[transition-state theory on RPBE] one tungsten adatom on a 1×1 commensurate copper overlayer two atomic layers thick on Ru(0001) (remark: not checked against measurements; the adatom is metastable, as it's lower once it enters or rearranges the surface; it's partly embedded in the top layer; functionals disagree on its spin; the added element's arrangement is assumed; the prefactor is assumed, and may be tenfold off): rate per path of hopping in the easiest direction (25 °C) = 3.9e+10 s⁻¹, rate per path of hopping in the easiest direction (100 °C) = 1.4e+11 s⁻¹